Computed values

r²SCAN gives Zn2VN3 (space group Cmc21) (at 300 K) a 50% thermal conductivity accumulation frequency at 100 nm grain size of 88 cm⁻¹ and a 90% thermal conductivity accumulation frequency at 100 nm grain size of 190 cm⁻¹.
r2SCAN+U gives rhombohedral BaV(SO4)2 (space group R-3, rhombohedral) (at 300 K) a 50% thermal conductivity accumulation frequency at 100 nm grain size of 63 cm⁻¹ and a 90% thermal conductivity accumulation frequency at 100 nm grain size of 181 cm⁻¹.
r²SCAN gives hexagonal Sc2O2S (space group P63/mmc, hexagonal) (at 300 K) a 50% thermal conductivity accumulation frequency at 100 nm grain size of 165 cm⁻¹ and a 90% thermal conductivity accumulation frequency at 100 nm grain size of 304 cm⁻¹.
r²SCAN predicts that La2Zr2O5Se2 (space group I4/mmm) (at 600 K) has a 50% thermal conductivity accumulation frequency at 100 nm grain size of 77 cm⁻¹ and a 90% thermal conductivity accumulation frequency at 100 nm grain size of 313 cm⁻¹.